With HSE06, we obtain for the complex formed by an aluminum dopant on a silicon site and the carbon self-interstitial in 4H-CSi (P6_3mc) (4H polytype, charge 0, spin 1/2, on the quasi-cubic site of Si, about Cs symmetry, nucleus: C with 3 Si at 1.85 to 1.86 Å and 1 Al at 1.94 Å, 2.84 Å from the atom with the most spin, mean of 2 alike) a principal ¹³C hyperfine value (smallest in size) of 10.7 MHz, a principal ¹³C hyperfine value (middle in size) of 10.8 MHz, a principal ¹³C hyperfine value (largest in size) of 14.7 MHz and a core-polarization part of the isotropic ¹³C hyperfine coupling of -0.67 MHz.